Simulation summary

dicobalt hexacarbonyl tert-butylacetylene adsorbed on amorphous HfO2 with 6.7 F per nm², coverage 0.84 per nm², intact by HSE06-D3//r2SCAN+rVV10 (remark: not checked against measurements; one small patch, and a learned potential made the glass; the surface is metastable, as it has a lower form) => E_ads (negative for stable adsorption) -1.56 eV
lone Hf adatom at a square-microfaceted A step on Rh(111) by r2SCAN+rVV10 (remark: this method missed its lab check on barriers; the slab's magnetism may be an artefact) => migration barrier on the upper terrace, by hopping 0.309 eV, hopping activation energy along the base of the step 0.446 eV, step-down diffusion barrier via the hopping mechanism, relative to the upper-edge site 0.978 eV, step-edge (Ehrlich–Schwoebel) barrier for interlayer hopping, descent saddle minus terrace saddle 1.023 eV, interlayer diffusion barrier by the exchange (push-out) mechanism, from the upper step edge 0.339 eV, Ehrlich-Schwoebel (ES) barrier, exchange mechanism, as descent saddle minus terrace saddle 0.384 eV
amorphous In-Ga oxide (In:Ga = 1:5), O atom (bonded to 3 Ga; 2.93 Å from the defect) at an O vacancy (charge +2; the missing O was bonded to 3 Ga; nearest metals Ga at 2.2 Å, Ga at 2.3 Å, Ga at 2.3 Å, Ga at 3.4 Å and In at 3.4 Å) by r²SCAN (remark: not checked against measurements; a learned potential made the glass; without the cell's charged background, about 0.2 eV higher per unit of positive charge; with the core hole its sign may differ) => O 1s XPS binding energy shift (initial-state approximation) referenced to the mean of all O sites in the defect-free film 0.23 eV, defect-induced initial-state shift in the O 1s binding energy of the same atom 0.37 eV
β-Si3N4(0001) with surface densities of 6.0 nm⁻² for NH2 and 6.0 nm⁻² for NH, band of the rock of CH2 bonded to C and Si (mixed with the rock of CH3 bonded to C; one mode per cell) at the reacting site after the step N-H* + Si(nPr)Cl3 → N-Si(nPr)Cl2* + HCl, supercell cross-section 1.5 nm² by rev-vdW-DF2 (remark: such values missed their lab check in r2SCAN+rVV10; the product may have lower forms) => harmonic normal-mode frequency 795 cm⁻¹
amorphous phase of In-Ga-Zn-O with 3:1:1 cation stoichiometry, Zn atom (neighbours O at 2.00, 2.02, 2.05 and 2.11 Å; H at 1.72 Å; nearest metal In at 2.81 Å; 1.72 Å from the defect) at interstitial H (charge -1; as H on metal; nearest metals Zn at 1.7 Å, In at 1.8 Å, Zn at 2.8 Å, Ga at 3.1 Å and In at 3.2 Å) by LAK on r2SCAN geometries (remark: such values missed their lab check; a learned potential made the glass; usually not the lowest form at this charge; the sign means little, as η is near 1) => QCC C_Q for Zn-67 9.6 MHz, η_Q 0.98
HCOOH on unpassivated, bare Cu(100), molecular adsorbate, areal density 0.99 nm⁻² by vdW-DF2 (remark: the same calculation in r2SCAN+rVV10 missed its lab check) => E_ads (negative for stable adsorption) -0.36 eV
amorphous In-Ga-Zn oxide (In:Ga:Zn = 2:1:3), Zn atom (bonded to 4 O at 1.90 to 2.05 Å), defect-free, quenched sample 6 by LAK on r2SCAN geometries (remark: such values missed their lab check; a learned potential made the glass) => QCC C_Q for Zn-67 -20.8 MHz
gas-phase dissociative electron attachment e⁻ + SeMe(NiPr2) → SeMe + NiPr2⁻ by PBE0-D3(BJ)//ωB97X-D3(BJ) (remark: not checked against measurements) => 0 K thermochemical limit for the reaction 1.27 eV